{"formula": "Al5As4Sb", "sg": "Cm", "case": "neutral Sb vacancy, 50-atom cell, μi = μi(pure element)", "xc": "LDA", "remark": "doubtful: it includes the strain energy of another functional's geometry", "defect formation energy [eV]": 3.03}
{"formula": "LiRhSnZr", "sg": "F-43m", "case": "neutral Sn vacancy, 32-atom cell, μi = μi(pure element)", "xc": "rVV10", "remark": "doubtful: it includes the strain energy of another functional's geometry", "defect formation energy [eV]": 4.18}
{"formula": "Cd4SSe2Te", "sg": "Amm2", "case": "neutral Te interstitial, 32-atom cell, from the pure elements", "xc": "r2SCAN", "defect formation energy [eV]": 1.76}
{"formula": "CuPt8", "sg": "I4/mmm", "case": "neutral Pt vacancy (next to 2 Cu and 10 Pt), Pt-rich limit, 27-atom supercell", "xc": "PBEsol", "defect formation energy [eV]": 1.25}
{"formula": "Al7Ba2Ge", "sg": "P-4m2", "case": "neutral interstitial C atom, 40-atom cell, μi = μi(pure element)", "xc": "PET-MAD-S 1.6 (machine-learned potential)", "defect formation energy [eV]": 0.86}
{"formula": "Cs2Li4AsSb", "sg": "Pmm2", "case": "neutral Cs vacancy (16-fold site), 32-atom cell, from the pure elements", "xc": "HSE06", "remark": "doubtful: it includes the strain energy of another functional's geometry", "defect formation energy [eV]": 1.78}
{"formula": "Ir6TaW", "sg": "P-6m2", "case": "neutral Ir vacancy (site 1 of 2), 24-atom cell, μi = μi(pure element)", "xc": "r2SCAN+SOC", "remark": "doubtful: it includes the strain energy of another functional's geometry", "defect formation energy [eV]": 2.79}
{"formula": "N5NbTi2Zr2", "sg": "R3m", "case": "neutral antisite Nb on the Zr sublattice (site 1 of 2), 40-atom cell, μi = μi(pure element)", "xc": "mBEEF", "remark": "doubtful: it includes the strain energy of another functional's geometry", "defect formation energy [eV]": 1.33}
{"formula": "AgGa2Sc4Zn", "sg": "R-3m", "case": "neutral Ga vacancy, 32-atom cell, μi = μi(pure element)", "xc": "HSE06", "remark": "doubtful: it includes the strain energy of another functional's geometry", "defect formation energy [eV]": 2.49}
{"formula": "BaGa2Si2", "sg": "Cmcm", "case": "neutral O interstitial, 30-atom cell, from the pure elements", "xc": "r2SCAN+rVV10", "defect formation energy [eV]": -3.72}
{"formula": "BaZnCl4", "sg": "Pbcn", "case": "neutral Cl vacancy (site 1 of 2), 24-atom cell, from the pure elements", "xc": "SOGGA", "remark": "doubtful: it includes the strain energy of another functional's geometry", "defect formation energy [eV]": 3.79}
{"formula": "Ga2GeO6Zn", "sg": "P-3m1", "case": "neutral O vacancy (next to 3 Ga), 40-atom cell, μi = μi(pure element)", "xc": "vdW-DF-cx", "remark": "doubtful: it includes the strain energy of another functional's geometry", "defect formation energy [eV]": 4.05}
{"formula": "BiMnNa", "sg": "P4/nmm", "case": "neutral interstitial H atom, 24-atom cell, μi = μi(pure element)", "xc": "r2SCAN", "remark": "doubtful: it includes the strain energy of another functional's geometry", "defect formation energy [eV]": 0.88}
{"formula": "Al6NbTi", "sg": "C2/m", "case": "neutral Al vacancy (next to 8 Al, 1 Nb and 3 Ti), 24-atom cell, μi = μi(pure element)", "xc": "r2SCAN", "defect formation energy [eV]": 2.91}
{"formula": "PbSSe2Sn2", "sg": "I4/mmm", "case": "neutral S vacancy, 30-atom cell, μi = μi(pure element)", "xc": "HSE06", "remark": "doubtful: it includes the strain energy of another functional's geometry", "defect formation energy [eV]": 2.23}
{"formula": "AgAl5Cu2", "sg": "Cm", "case": "neutral Al vacancy (next to 8 Al and 5 Cu), 24-atom cell, μi = μi(pure element)", "xc": "PBEsol", "defect formation energy [eV]": 1.34}
{"formula": "Sc2Se3", "sg": "C2/c", "case": "neutral Se interstitial, 30-atom cell, Se-rich", "xc": "r2SCAN+rVV10", "remark": "doubtful: it includes the strain energy of another functional's geometry", "defect formation energy [eV]": 1.25}
{"formula": "Cd2MgO4Zn", "sg": "P2/m", "case": "neutral O vacancy (next to 3 Cd, 1 Mg and 2 Zn), 32-atom cell, μi = μi(pure element)", "xc": "r2SCAN+D3(BJ)", "defect formation energy [eV]": 3.73}
{"formula": "HfO6Ti2", "sg": "Cm", "case": "neutral O self-interstitial, 36-atom cell, μi = μi(pure element)", "xc": "MACE-MPA-0 (machine-learned potential)", "defect formation energy [eV]": 1.51}
{"formula": "FeSeTe", "sg": "P2/m", "case": "neutral interstitial He atom, 24-atom cell, μi = μi(pure element)", "xc": "MACE-MPA-0+D3(BJ) (machine-learned potential)", "defect formation energy [eV]": 0.80}
{"formula": "CuGaO8Sn3", "sg": "Cm", "case": "neutral O vacancy (site 4 of 6), 26-atom cell, μi = μi(pure element)", "xc": "HSE06", "remark": "doubtful: it includes the strain energy of another functional's geometry", "defect formation energy [eV]": 3.99}
{"formula": "AlIn3O8Zn2", "sg": "R-3m", "case": "neutral O vacancy (next to 3 In and 1 Zn), 28-atom cell, μi = μi(pure element)", "xc": "r2SCAN+D4", "defect formation energy [eV]": 4.48}
{"formula": "CaAgBi", "sg": "Cmc21", "case": "neutral Ca vacancy, 24-atom cell, from the pure elements", "xc": "BLYP", "remark": "doubtful: it includes the strain energy of another functional's geometry", "defect formation energy [eV]": 1.75}
{"formula": "Cu2Si4TiZr", "sg": "P4mm", "case": "neutral Si self-interstitial, 32-atom cell, μi = μi(pure element)", "xc": "LDA", "remark": "doubtful: it includes the strain energy of another functional's geometry", "defect formation energy [eV]": 0.62}